Simulation summary

Cu5 W1 in P6_322, hexagonal, under 6 GPa pressure by r2SCAN -> change in volume -2.926 %
h-BN in P6_3/mmc, hexagonal, under 1 GPa pressure by r2SCAN+rVV10 -> change in volume -2.326 %
S1 Se2 V2 in P-3m1, trigonal, under 0.5 GPa pressure by PBE+D3(BJ) -> change in volume -3.178 %
B6 N5 P1 in R32, rhombohedral, under 4 GPa pressure by rev-vdW-DF2 -> change in volume -8.710 %
Pb2 Se1 Te2 Zn1 in P3m1, trigonal, under 6 GPa pressure by r2SCAN -> change in volume -15.57 %
Al2 As2 In1 P1 in I-4m2, tetragonal, under 1 GPa pressure by r2SCAN -> change in volume -1.307 %
Ge1 N2 Sn1 in I-42d, tetragonal, under 16 GPa pressure by r2SCAN -> change in volume -11.61 %
Br6 K2 Pb1 Sn1 in P4/mmm, tetragonal, under 2 GPa pressure by PBE -> change in volume -8.250 %
Cs2AuMnCl6 in P-3m1, at 6 GPa by PBE -> change in volume -20.77 %
Ga3 P1 Sb2 in P3m1, trigonal, under 1.5 GPa pressure by PBE -> change in volume -2.653 %
Br1 Cl4 Li5 in I4/mmm, tetragonal, under 16 GPa pressure by PBEsol -> change in volume -23.53 %
Al1 La2 O6 Sc1 in P4/mmm, tetragonal, under 4.5 GPa pressure by PBEsol -> change in volume -2.263 %
Al1 Se4 Ta1 in P-6m2, hexagonal, under 1 GPa pressure by PBE+D3(BJ) -> change in volume -2.039 %
SrSnPb2 in P4/mmm, at 1 GPa by r2SCAN -> change in volume -2.360 %
Cl1 Sb1 Sn1 in P3m1, trigonal, under 6 GPa pressure by PBE+D3(BJ) -> change in volume -13.03 %
I2 P1 Pb1 Y1 in P-6m2, hexagonal, under 4 GPa pressure by PBE+D3(BJ) -> change in volume -14.34 %